Computed values

With r2SCAN+rVV10, we obtain for AlCl3 adsorbed on bare TaC(100) (coverage 0.78 per nm², intact) a slab deformation energy of 0.36 eV, an E_def(adsorbate) of 1.06 eV, an interaction energy (E_int) of the distorted fragments, adsorbate and surface of -4.40 eV, an E_ads,nl (nonlocal dispersion part of the adsorption energy) of -0.52 eV, a change in zero-point vibrational energy on adsorption of 0.03 eV and a highest adsorbate harmonic frequency of 695 cm-1. Calculations on the reaction Si-N + HBr → Si-Br + H-N of one molecule with one Si-N bond in amorphous Si44N62H26 (a model of SiN:H at 20 at.% H concentration) (at one 1.74 Å bond chosen for a low-lying TS, where the attacked Si has 4 N neighbors and the leaving N has 1 H and 2 Si, at 115° and 124° to the bond) with r2SCAN+rVV10 (remark: this method missed its lab check on reaction energies; the glass is a bond-switching model; the molecule falls apart with no barrier; the attacked bond doesn't fully break; includes a lasting rearrangement of the glass) yield a product-state energy with the free molecule plus empty glass as the zero of energy (negative = more stable) of -0.52 eV. With ωB97M-V/SMD//B3LYP-D4, we obtain for HF-induced splitting of Ge(SiH3)2F-SiH3 (SiGe model cluster) at its Ge–Si bond under aqueous conditions (with 3 extra explicit water molecules and 1 M etchant, via an associative route) (remark: this method missed its lab check; ωB97M-V's barriers for Ge and SiGe are far above those from measured etch rates) a ΔG‡(25 °C, largest rise from reactants or any earlier minimum) of 155.6 kJ mol⁻¹, a log10 of the per-bond transition state theory rate in s⁻¹ at 25 °C in 1 M etchant of -14.5 and a log_10 of the second-order transition-state theory rate constant per bond in M⁻¹ s⁻¹ (25 °C, dilute limit) of -14.5. Calculations on an O atom (bonded to 3 In and 1 Ga; 3.39 Å from the defect) at an O vacancy holding two H (charge +2; as one H on metal and a hydroxyl; the missing O was bonded to 3 In and 1 Zn; nearest metals In at 2.1 Å, In at 2.1 Å, In at 2.6 Å, Zn at 2.7 Å and In at 3.6 Å) in a-InGaZnO (In:Ga:Zn = 5:1:3) with DFT (r2SCAN) (remark: such values missed their lab check; a learned potential made the glass; includes a lasting rearrangement of the glass) yield a nuclear quadrupole coupling constant C_Q of ¹⁷O of 3.00 MHz and an asymmetry ηQ of the quadrupole coupling tensor of 0.86. Calculations on gaseous InMeI2 (name: diiodo(methyl)indium) with ωB97M-V without VV10//ωB97X-D3(BJ) (remark: not checked against measurements) yield an isotropic static electronic polarizability of 18.4 Å^3. With r2SCAN-D4//PBE0-D3(BJ), we obtain for the gas-phase reaction PH2(SH) → PH + H2S (remark: not checked against measurements) a reaction enthalpy at 298 K of 217.1 kJ mol⁻¹. With ωB97M-V//ωB97X-D3(BJ), we obtain for gaseous Ru(CO)4(thf) (name: tetracarbonyl(tetrahydrofuran)ruthenium) a Ru 4d component of the MO emptied upon vertical ionization of 50 %, a C 2p component of the MO emptied upon vertical ionization of 21 %, an O 2p component of the MO emptied upon vertical ionization of 14 %, a C 2s component of the MO emptied upon vertical ionization of 10 %, a fraction of the vertically ionized orbital outside the occupied free-atom shells of 5 % and an RMS radius of the orbital vacated by vertical ionization of 1.8 Å. Calculations on H interstitial in a stack of monoclinic HfO2(010) between two TiN(001) electrodes (inside the monoclinic HfO2 film, 10.4 Å off the outer plane of electrode atoms at interface no. 2, 9.4×10¹³ defects per square centimeter) with LAK (remark: one site in one model; only one void was searched; not checked against measurements) yield a formation energy at the metal gate Fermi level, chemical potential from H2 molecules of 0.90 eV. With DFT (PBEsol), we obtain for zinc hopping between interstitial positions in AlN (path: the lowest for long-range travel within one plane, charge +2) (remark: a rival form or path lies close; not checked against measurements) a minimum eigenvalue of ΔPij = Pij(saddle) − ⟨Pij(ground state)⟩, averaged over orientations, P being the elastic dipole tensor (positive for expansion) of -0.1 eV, a middle eigenvalue of ΔP = P_saddle − ⟨P_ground state⟩, with ⟨ ⟩ the average over orientations (positive for lattice expansion) of 0.3 eV and a ΔP_max, largest principal elastic dipole of the transition state after subtracting the orientation-averaged ground-state dipole (positive for dilatation of the crystal) of 9.9 eV. With a mean-field microkinetic model on rev-vdW-DF2 (worse than guessing on published processes), we obtain for thermal atomic layer deposition of Ru on Ru(0001) from Ru(CO)5 and N2O, with Ru(CO)5 dosed first (doses: 10 Pa for 2 s then 100 Pa for 10 s, with 5 s purges) (remark: this model missed its lab check; the model has no sink for the precursor's carbon, so any that stays limits growth; unlimited, CVD-like growth from an endless supply of gas, with solid C favoured) a net areal density of Ru atoms added per cycle at 100 °C of 3.3 atoms/nm², a net areal density of Ru atoms added per cycle at 200 °C of 2000 atoms/nm², a net areal density of Ru atoms added per cycle at 300 °C of 130000 atoms/nm² and a net areal density of Ru atoms added per cycle at 400 °C of 130000 atoms/nm². Calculations on AlMe2Cl adsorbed on hydroxylated rutile SnO2(110), with 4.7 terminal OH and 4.7 bridging OH per nm² (adsorbed as the whole molecule, 0.78 per square nanometre) with r2SCAN+rVV10 (remark: at best metastable, as a reacted form is lower in r2SCAN+rVV10; a bond of the surface opens) yield a shortest bond from adsorbate Al to surface O of 1.85 Å, a length of the shortest O-H···Cl H-bond, measured from the surface H atom to the acceptor of 1.93 Å, a largest adsorption-induced change in Al-Cl bond length of 0.155 Å and a largest adsorption-induced change in Al-C bond length of 0.022 Å. With r2SCAN ΔSCF on r2SCAN+rVV10 geometries, we obtain for an O atom (in OH; bonded to H, and to Al and 2 Ru of the surface; one of 2 alike) of reacted H2O2 (split into 2 × OH (on Al and Ru)) on clean RuAl(110) slab (θ = 1.00 nm⁻²) (remark: its lab check passed, but had no case like this; other products may be lower) an O 1s core-level binding energy (CLBE, Fermi-level reference, aligned to one measured peak) of 532.29 eV. With transition-state theory on rev-vdW-DF2//r2SCAN+rVV10, we obtain for the reaction MoO2Cl2 → MoO2Cl2* (between the inhibitors) at a full inhibitor layer of trimethoxy(propyl)silane (bound by Si(nPr)(OMe)3 → SiC5H13O2* + CH2O* + ½ H2; 2.0 per nm²) on clean (110) facet of Mo (10 Pa gas pressure, 1.54 nm² cell) (remark: not checked against measurements; from a constrained structure, not a true saddle; the top may be a constrained point on the way into the layer; with estimated vibrations) a log10 of the rate constant of the reverse reaction in s⁻¹ at 400 °C of -7.8 and a log10 of the reactive sticking coefficient at 400 °C of -0.5. With transition-state theory on ωB97M-V//r2SCAN+rVV10, we obtain for the reaction [C5H5N]* + MoO2Cl2 → [C5H5N]·MoO2Cl2 at a full inhibitor layer of pyridine (bound by pyridine → pyridine*; 0.9 per nm²) on amorphous Al2O3 with 7.2 OH per nm² (1.11 nm² cell, gas at 10 Pa) (remark: not checked against measurements; one patch of a glass that a learned potential made; the slab has a lower form; with estimated vibrations) a log10 of the first-order rate constant for reaction of the adsorbed species, in s⁻¹, at 400 °C of -0.4. With HSE06 on r2SCAN geometries, we obtain for an O atom (neighbours Ga at 1.87 Å (which has 5 O), Zn at 1.97 Å (4 O), In at 2.23 Å (5 O), In at 2.31 Å (6 O); 2.96 Å from the defect) at an O vacancy (charge 0; the missing O was bonded to 2 In and 2 Zn; nearest metals Zn at 1.6 Å, Zn at 1.7 Å, In at 1.9 Å, In at 2.6 Å and Ga at 3.4 Å) in a-InGaZnO (In:Ga:Zn = 2:1:2) (remark: such values missed their lab check; a learned potential made the glass) a nuclear quadrupole coupling constant C_Q of ¹⁷O of -1.83 MHz and an asymmetry ηQ of the quadrupole coupling tensor of 0.86. With DD-PBE0 + transition-state theory with r2SCAN prefactors, we obtain for H_i in a-In-Ga-Zn-O (In:Ga:Zn = 3:1:1) (model 7 (168 atoms/cell)) (remark: a learned potential made the glass; the activation energy is too high, to judge by measurements) an activation energy for defect diffusion (charge +1, 100–400 °C) of 1.23 eV and a lg(D0 / cm² s⁻¹), charge state +1, Arrhenius fit over 100–400 °C of -1.2.